Computed values

According to optB88-vdW//rev-vdW-DF2, TiCl2 adsorbed on the (131) surface of C54-phase TiSi2 with mixed Si/Ti termination (lattice parameters a < b < c) (remark: the same calculation in rev-vdW-DF2 missed its lab check) has a formation energy (against Ti(s), HCl(g) and H2(g)) of -5.39 eV.
According to RPBE//rev-vdW-DF2, C adatom on the Rh(111) surface with an initial I areal density of 4.0 nm⁻² (1.01 nm² cell) (remark: the same calculation in rev-vdW-DF2 missed its lab check on clean surfaces) has a formation energy (against CH4(g) and H2(g)) of 2.23 eV and a change in adsorption energy from the clean surface (positive if weaker) of 0.46 eV.
According to rev-vdW-DF2, H adatom on the Ir(111) surface with an initial P areal density of 5.0 nm⁻² (1.61 nm² cell) (remark: this method missed its lab check on clean surfaces) has a formation energy (against H2(g)) of -0.40 eV.
According to HSE06 (relaxed in HSE06), an interstitial N2 molecule in amorphous InGaZnO4 (cooled at 3 K/ps) (mean over sites beside voids, Fermi level at the conduction band minimum, against N2 gas) (remark: a learned potential made the glass; not checked against measurements; without dispersion) has a formation energy (charge 0) of 1.38 eV.
At the RPBE//rev-vdW-DF2 level, CCHCHCC adsorbed on Al/Ni-terminated NiAl(110) (remark: the same calculation in rev-vdW-DF2 missed its lab check) shows a formation energy (against CH4(g) and H2(g)) of 8.82 eV.
At the r2SCAN+rVV10//rev-vdW-DF2 level, CCHCHCHC adsorbed on the (010) surface of NiSi with mixed Ni/Si termination (lattice parameters b < a < c) (remark: the same calculation in rev-vdW-DF2 missed its lab check; the surface itself rearranges) shows a formation energy (against CH4(g) and H2(g)) of 6.48 eV.
At the rev-vdW-DF2 level, Ti(CH3CH(CH3)O) on the Al-terminated Al3Ti(110) surface (remark: this method missed its lab check) shows a formation energy (against Ti(s), CH4(g), H2O(g) and H2(g)) of 0.72 eV.
At the r²SCAN level, V_O in amorphous In-Ga-O (In:Ga = 3:1 at. ratio) (mean over sites, Fermi level at the conduction band minimum, against ½O2) (remark: a learned potential made the glass; not checked against measurements) shows a formation energy (charge +2) of 2.49 eV.
At the RPBE//rev-vdW-DF2 level, Sc(CH3NCH2)(N(CH3)2)2 adsorbed on Sc/Si-terminated ScSi(010) (axes c < a < b) (remark: the same calculation in rev-vdW-DF2 missed its lab check; the program warned about an electronic state) shows a formation energy (against Sc(s), CH4(g), NH3(g) and H2(g)) of 4.07 eV.
According to r²SCAN, an interstitial O2 molecule in amorphous In-Ga-Zn oxide (In:Ga:Zn = 5:1:3) (at a site beside a void where it rests at charge 0 as a triplet O2 molecule, with O bonded to no metal, and O bonded to no metal, Fermi level at the conduction band minimum, against O2 gas) (remark: a learned potential made the glass; not checked against measurements, and a related check on crystals missed; without dispersion; one site in one model; includes a lasting rearrangement of the glass) has a formation energy (charge -2) of 0.35 eV.
According to HSE, H interstitial near the amorphous HfO2/amorphous InGa3Zn2O8 interface (1.9 Å into the amorphous InGa3Zn2O8 from interface 2, bonded to 1 O at charge +1, bonded to 1 In at charge -1, Fermi level at the VBM of amorphous InGa3Zn2O8, against H2 molecules) (remark: one site in one model; not checked against measurements) has a formation energy (charge -1) of 4.09 eV.
According to DD-PBE0, a peroxide defect (q = +2) formed by hole self-trapping in amorphous In-Ga oxide with In:Ga = 1:5 (on atoms within a few Å of an O site at the top of the valence band, originally bonded to Ga at 1.77 Å, Ga at 1.81 Å, Fermi level at the conduction band minimum, against the perfect film) (remark: a learned potential made the glass; not checked against measurements, and a related check on crystals missed; one site in one model) has a formation energy (charge +2) of 4.99 eV.
According to rev-vdW-DF2, the CH3NC(CH3)NCH adsorbate on Ru(0001) (remark: this method missed its lab check) has a formation energy (against CH4(g), NH3(g) and H2(g)) of 3.18 eV.
According to RPBE//rev-vdW-DF2, CH3N(C)CH3 on Al/Rh-terminated RhAl(110) (remark: the same calculation in rev-vdW-DF2 missed its lab check) has a formation energy (against CH4(g), NH3(g) and H2(g)) of 3.95 eV.
According to optB88-vdW//rev-vdW-DF2, adsorbed Ta(NH)I4 on ε-TaN(10-11) (N termination) (remark: the same calculation in rev-vdW-DF2 missed its lab check) has a formation energy (against Ta(s), HI(g), NH3(g) and H2(g)) of -9.42 eV.
At the HISS level, H interstitial near the nitrided SiO2/4H-SiC interface on the polar faces (1.1 Å into the amorphous SiO2 from interface 1, the Si face, (0001), of 4H-SiC against nitrided SiO2, bonded to 1 C at charge +2, bonded to 1 Si at charge -1, Fermi level at the VBM of 4H-SiC, against H2 molecules) (remark: one site in one model; not checked against measurements) shows a formation energy (charge +1) of -2.72 eV, a formation energy (charge 0) of -0.62 eV and a formation energy (charge -1) of 2.03 eV.
At the r²SCAN level, interstitial fluorine in amorphous indium gallium zinc oxide (In:Ga:Zn = 2:1:3) (at a site where it rests at charge -1 as a fluoride ion, with F bonded to Zn at 2.06 Å, In at 2.19 Å, Zn at 2.44 Å, In at 2.54 Å, Fermi level at the conduction band minimum, against ½F2) (remark: a learned potential made the glass; not checked against measurements; one site in one model) shows a formation energy (charge -1) of -2.92 eV.
At the DD-PBE0 level, Cl-doped amorphous In-Ga-O (one Cl_O, In:Ga = 1:2) (at an O site originally bonded to Ga at 1.82 Å, In at 2.10 Å, In at 2.21 Å, Fermi level at the conduction band minimum, against ½Cl2 and ½O2) (remark: a learned potential made the glass; not checked against measurements; one site in one model) shows a formation energy (charge +1) of 1.84 eV.
According to HISS, interstitial hydrogen in amorphous indium gallium zinc oxide (In:Ga:Zn = 3:1:1) (mean over sites, Fermi level at the conduction band minimum, against ½H2) (remark: a learned potential made the glass; not checked against measurements; some of its traps are shallow in r2SCAN, and may ionise in a larger cell) has a formation energy (charge -1) of 0.64 eV.
At the r2SCAN+rVV10//rev-vdW-DF2 level, cyclo[CH2CH2CH2CH2CH] adsorbed on the mixed Ru/Si-terminated (110) surface of CsCl-type RuSi (remark: the same calculation in rev-vdW-DF2 missed its lab check) shows a formation energy (against CH4(g) and H2(g)) of 4.20 eV.
According to rev-vdW-DF2, CH3O on Mo(110) with 10.7 preadsorbed F atoms per nm² (1.12 nm² cell) (remark: this method missed its lab check on clean surfaces; the layer has a lower arrangement that the search missed) has a formation energy (against CH4(g), H2O(g) and H2(g)) of -0.52 eV and a change in adsorption energy from the clean surface (positive if weaker) of 0.01 eV.
At the r²SCAN level, the F_O defect in a-In-Ga-Zn-O with a cation ratio of In:Ga:Zn = 1:4:1 (at an O site originally bonded to Ga at 1.82 Å, Ga at 1.83 Å, Zn at 2.02 Å, Fermi level at the conduction band minimum, against ½F2 and ½O2) (remark: a learned potential made the glass; not checked against measurements; one site in one model; the ion has left its site, so it's more like an interstitial near a neutral vacancy) shows a formation energy (charge -1) of 0.66 eV.
According to rev-vdW-DF2, ring-C6 adsorbed on Si-terminated IrSi(011) (axes b < a < c) (ring-C6: a ring of bare carbon atoms) (remark: this method missed its lab check) has a formation energy (against CH4(g) and H2(g)) of 11.96 eV.
According to PBEsol on r2SCAN geometries, the neutral point defect v_Ti in Ti2CN in I4_1/amd (an ordered alloy) (remark: not checked against measurements) has a formation energy (against bulk Ti) of 6.03 eV.
At the RPBE//rev-vdW-DF2 level, CH3CH(CH2)CH3 adsorbed on θ-CuAl2(001) with Al termination (remark: the same calculation in rev-vdW-DF2 missed its lab check) shows a formation energy (against CH4(g) and H2(g)) of 2.99 eV.
At the HISS level, H interstitial near the amorphous Al2O3/amorphous InGaZn4O7 interface (1.7 Å into the amorphous InGaZn4O7 from interface 2, bonded to 1 O at charge +1, bonded to 2 Zn at charge -1, Fermi level at the VBM of amorphous InGaZn4O7, against H2 molecules) (remark: one site in one model; not checked against measurements) shows a formation energy (charge 0) of 2.49 eV and a formation energy (charge -1) of 4.50 eV.
According to rev-vdW-DF2, SiH adsorbed on the Si-terminated (10-11) surface of hexagonal MoSi2 (remark: this method missed its lab check) has a formation energy (against SiH4(g) and H2(g)) of -0.89 eV.
At the r2SCAN+rVV10//rev-vdW-DF2 level, Hf(NH2)Cl2 on Hf/N-terminated HfN(100) (remark: the same calculation in rev-vdW-DF2 missed its lab check) shows a formation energy (against Hf(s), HCl(g), NH3(g) and H2(g)) of -6.51 eV.
At the optB88-vdW//rev-vdW-DF2 level, CH3O on Al/Ir-terminated IrAl(110) (remark: the same calculation in rev-vdW-DF2 missed its lab check) shows a formation energy (against CH4(g), H2O(g) and H2(g)) of 0.20 eV.
At the HSE level, F-doped amorphous Ga-Zn-O (one F_O, Ga:Zn = 1:5) (at an O site originally bonded to Ga at 1.80 Å, Ga at 1.82 Å, Zn at 1.96 Å, Fermi level at the conduction band minimum, against ½F2 and ½O2) (remark: a learned potential made the glass; not checked against measurements; one site in one model; a lower form of another sort isn't counted) shows a formation energy (charge +1) of 0.29 eV.
According to optB88-vdW//rev-vdW-DF2, Mo(C6H6)(NH2) adsorbed on Mo/N-terminated β-Mo2N(001) (remark: the same calculation in rev-vdW-DF2 missed its lab check) has a formation energy (against Mo(s), CH4(g), NH3(g) and H2(g)) of 4.56 eV.
At the r2SCAN+rVV10//rev-vdW-DF2 level, CH3CCHCCH3 on Al/Sc-terminated Al3Sc(111) (remark: the same calculation in rev-vdW-DF2 missed its lab check) shows a formation energy (against CH4(g) and H2(g)) of 4.42 eV.